{"formula": "Cu4LaP3", "sg": "P4/nmm", "case": "geometry optimized at the r²SCAN level", "xc": "r2SCAN + Boltzmann transport with a constant mean free path", "remark": "this method missed its lab check; a component's sign depends on the scattering that is assumed", "ordinary weak-field Hall coefficient at 295 K (negative if electron-like) (field along a) [×10⁻¹⁰ m³/C]": 15.7, "ordinary weak-field Hall coefficient at 295 K (negative if electron-like) (field along c) [×10⁻¹⁰ m³/C]": 2.46, "ordinary weak-field Hall coefficient at 295 K (negative if electron-like) (averaged over directions) [×10⁻¹⁰ m³/C]": 11.3}
{"formula": "BiPtTe", "sg": "P213", "case": "r2SCAN structure", "xc": "LAK + Boltzmann transport with a constant relaxation time", "remark": "the same calculation in r2SCAN missed its lab check on Hall coefficients for a constant mean free path; without dispersion, so weakly bound layers or chains may lie too far apart; the mean Hall coefficient's sign depends on the scattering that is assumed", "ordinary weak-field Hall coefficient at 295 K (negative if electron-like) [×10⁻¹⁰ m³/C]": -2.71}
{"formula": "D022 Ni3Ta", "xc": "PBEsol + Boltzmann transport with electron-phonon scattering", "remark": "the same calculation in r2SCAN missed its lab check on Hall coefficients for a constant mean free path", "ordinary weak-field Hall coefficient at 295 K (negative if electron-like) (field along a) [×10⁻¹⁰ m³/C]": 1.78, "ordinary weak-field Hall coefficient at 295 K (negative if electron-like) (field along c) [×10⁻¹⁰ m³/C]": 1.51, "ordinary weak-field Hall coefficient at 295 K (negative if electron-like) (averaged over directions) [×10⁻¹⁰ m³/C]": 1.70, "phonon-limited Hall mobility at 295 K (from the means over directions) [cm²/(V s)]": 18}
{"formula": "h-ZrRuP", "sg": "P-62m", "case": "r2SCAN structure", "xc": "PBEsol + Boltzmann transport with a constant relaxation time", "remark": "the same calculation in r2SCAN missed its lab check on Hall coefficients for a constant mean free path; a component's sign depends on the scattering that is assumed; so anisotropic that a polycrystal's value can lie far from the mean", "ordinary weak-field Hall coefficient at 295 K (negative if electron-like) (field along a) [×10⁻¹⁰ m³/C]": 0.253, "ordinary weak-field Hall coefficient at 295 K (negative if electron-like) (field along c) [×10⁻¹⁰ m³/C]": 19.3, "ordinary weak-field Hall coefficient at 295 K (negative if electron-like) (averaged over directions) [×10⁻¹⁰ m³/C]": 6.59}
{"formula": "Cu5Sn2S7", "sg": "C2", "case": "r2SCAN structure, axes b < c < a", "xc": "PBEsol + Boltzmann transport with a constant mean free path", "remark": "the same calculation in r2SCAN missed its lab check", "ordinary weak-field Hall coefficient at 295 K (negative if electron-like) (averaged over directions) [×10⁻¹⁰ m³/C]": 11.1}
{"formula": "B2 CaCd", "sg": "Pm-3m", "case": "r2SCAN structure", "xc": "r2SCAN + Boltzmann transport with a constant mean free path", "remark": "this method missed its lab check; the bands' parts of the mean Hall coefficient nearly cancel, so unequal scattering could change even its sign", "ordinary weak-field Hall coefficient at 295 K (negative if electron-like) [×10⁻¹⁰ m³/C]": 0.470}
{"formula": "cubic Laves phase Mo2Zr", "xc": "r2SCAN + Boltzmann transport with electron-phonon scattering", "remark": "this method missed its lab check on Hall coefficients for a constant mean free path", "ordinary weak-field Hall coefficient at 295 K (negative if electron-like) [×10⁻¹⁰ m³/C]": 1.31, "phonon-limited Hall mobility at 295 K [cm²/(V s)]": 10}
{"formula": "InS2Ta", "sg": "P-6m2", "xc": "RPBE + Boltzmann transport with electron-phonon scattering", "remark": "the same calculation in r2SCAN missed its lab check on Hall coefficients for a constant mean free path; so anisotropic that a polycrystal's value can lie far from the mean; the phonons aren't converged", "ordinary weak-field Hall coefficient at 295 K (negative if electron-like) (field along a) [×10⁻¹⁰ m³/C]": 3.56, "ordinary weak-field Hall coefficient at 295 K (negative if electron-like) (field along c) [×10⁻¹⁰ m³/C]": -1.35, "ordinary weak-field Hall coefficient at 295 K (negative if electron-like) (averaged over directions) [×10⁻¹⁰ m³/C]": 1.92, "phonon-limited Hall mobility at 295 K (from the means over directions) [cm²/(V s)]": 4.2}
{"formula": "Ca5Ir", "sg": "Pnma", "case": "r2SCAN cell and atomic positions, with b > a > c", "xc": "HSE06 + Boltzmann transport with a constant relaxation time", "remark": "the same calculation in r2SCAN missed its lab check on Hall coefficients for a constant mean free path", "ordinary weak-field Hall coefficient at 295 K (negative if electron-like) (field along a) [×10⁻¹⁰ m³/C]": -12.1, "ordinary weak-field Hall coefficient at 295 K (negative if electron-like) (field along b) [×10⁻¹⁰ m³/C]": -4.08, "ordinary weak-field Hall coefficient at 295 K (negative if electron-like) (field along c) [×10⁻¹⁰ m³/C]": -8.12, "ordinary weak-field Hall coefficient at 295 K (negative if electron-like) (averaged over directions) [×10⁻¹⁰ m³/C]": -8.11}
{"formula": "hexagonal close-packed osmium", "case": "geometry optimized at the r²SCAN level", "xc": "PBEsol + Boltzmann transport with a constant relaxation time", "remark": "the same calculation in r2SCAN missed its lab check on Hall coefficients for a constant mean free path; the mean Hall coefficient's sign depends on the scattering that is assumed", "ordinary weak-field Hall coefficient at 295 K (negative if electron-like) (field along a) [×10⁻¹⁰ m³/C]": 0.362, "ordinary weak-field Hall coefficient at 295 K (negative if electron-like) (field along c) [×10⁻¹⁰ m³/C]": -0.065, "ordinary weak-field Hall coefficient at 295 K (negative if electron-like) (averaged over directions) [×10⁻¹⁰ m³/C]": 0.220}
{"formula": "B2 MgAg", "sg": "Pm-3m", "case": "r2SCAN structure", "xc": "LAK + Boltzmann transport with a constant mean free path", "remark": "the same calculation in r2SCAN missed its lab check", "ordinary weak-field Hall coefficient at 295 K (negative if electron-like) [×10⁻¹⁰ m³/C]": 0.578}
{"formula": "Ge3Ni5", "sg": "C2/c", "case": "DFT structure at the r2SCAN level, a axis longest and c shortest", "xc": "HSE06 + Boltzmann transport with a constant relaxation time", "remark": "the same calculation in r2SCAN missed its lab check on Hall coefficients for a constant mean free path", "ordinary weak-field Hall coefficient at 295 K (negative if electron-like) (averaged over directions) [×10⁻¹⁰ m³/C]": 0.799}